Calculated properties

Ba2GeAs2 (space group P21/c) was studied in r²SCAN, where its cell volume per atom equals 33.4 Å³ per atom.
WZrSi (space group Pnma) was studied in PBEsol, where its lowest plasma frequency ωp along any direction equals 2.89 eV, its ωp (maximum over directions) equals 3.69 eV, its a-axis plasma frequency equals 3.69 eV, its ħω_p,b equals 2.89 eV, its plasma frequency along the c axis equals 3.14 eV and its root-mean-square band velocity at EF equals 4.06 10⁵ m/s.
Within r²SCAN, Ti5AuN4 (space group P63/mmc) is found to have a cell volume per atom of 11.0 Å³ per atom.
Within r²SCAN, interstitial H in EuMgPd (space group Pnma) is found to have a binding energy of an extra hydrogen atom to the host lattice of 0.23 eV, a volume occupied by a single inserted H atom of 3.2 Å3 and a change in total magnetization of the cell upon insertion of one H atom of -0.06 Bohr magnetons.
RuCu2O5 (space group I4mm) was studied in r²SCAN+U+rVV10, where its exfoliation energy per unit area equals 11.6 meV Å⁻².
Within the study of adsorption in HSE06 (starting from r²SCAN's structures), the (10-1) surface plane of α-Al2SrO4 (remark: at this coverage) is found to have a ΔE_H* (HSE06) of 0.76 eV.
Within r²SCAN, Al3PdGd2 (space group P63/mmc) is found to have a shear modulus of 56 GPa and a Young's modulus of elasticity of 140 GPa.
Pt7Ni2 (space group P-31m) was studied in r²SCAN, where its cell volume per atom equals 14.6 Å³ per atom.
The (100) surface plane of spinel MgY2Se4 was studied in r²SCAN (remark: may be polar), where its γ_surf equals 0.72 J m-2.
Within HSE06, Ag2BaS2 (space group P-3m1) is found to have a calculated energy gap of 2.00 eV.
ilmenite-type MgSnO3 (space group R-3) was studied in G₀W₀@r²SCAN, before the exciton, where its calculated G0W0 band gap without excitonic effects equals 5.42 eV.
The (013) surface plane of InPd2 (space group Pnma) was studied in r²SCAN, where its O adsorption energy (r2SCAN) equals 1.06 eV.